Calculated properties

crystal & symmetry & theory & result & measured \\
\hline
LuAlF6 & P21/c & HSE & computed smallest valence-to-conduction band separation at the same k-point 9.74 eV & - \\
α-sodium aluminate & - & HSE & computed smallest valence-to-conduction band separation at the same k-point 6.84 eV; density 3.62 g/cc; decomposition energy ΔE$_{d}$ (compound minus competing phases) 46 meV/atom & density 3.61 g/cm³ (α-NaFeO2 type, high-pressure form, synthesised at 110 kbar and 900 C) \\